- MgZn2In2Se6 (P1), -2% biaxial strain in the (100) plane: r2SCAN softest optical mode frequency at q = 0 (negative if unstable) 45.41 1/cm
- MgPd2Ga (P4/mmm): r2SCAN N(E) within ~0.2 eV of E_F 0.373 states/eV per atom, isotropically averaged Drude plasma energy 7.619 eV, Drude ħω_p (ab-plane component) 7.698 eV, unscreened plasma frequency along c 7.458 eV, product of resistivity and electron mean free path, averaged over directions 8.343 10⁻¹⁶ Ω m², ρλ figure of merit for basal-plane transport 7.952 10⁻¹⁶ Ω m²
- CsRbAu2O4 (Amm2), under an applied pressure of 3 GPa: optPBE-vdW (remark: doubtful: it relaxed to a cell whose proportions differ from the given one's by over 8%) softest optical mode frequency at q = 0 (negative if unstable) 34.71 1/cm
- TaNbSb2O10 (Amm2): r2SCAN (remark: without LO-TO splitting) highest optical phonon frequency at Γ 981 1/cm
- MgScTa (P3m1): PET-MAD-S 1.6 (machine-learned potential) bulk modulus K 72 GPa
- NiAs-type CoSb (P63/mmc): PBEsol (remark: without LO-TO splitting) highest optical phonon frequency at Γ 279 1/cm
- K3AgZn2Se4 (Cm): r2SCAN (remark: without LO-TO splitting) highest optical phonon frequency at Γ 241 1/cm
- Cu3Al (Imm2): PBEsol (remark: without LO-TO splitting) highest optical phonon frequency at Γ 317 1/cm
- PtPd3 (R-3m): HSE12s cell volume per atom 14.9 Å^3/atom
- Sc6Pd3LiAg2 (Immm): HISS calculated bandgap 0.00 eV
- Rh3Ga2Al (P4/mmm): HSE06 cell volume per atom 13.3 Å^3/atom
- Ra4SbP3H4 (R3m): r2SCAN (remark: doubtful) static dielectric constant 15.2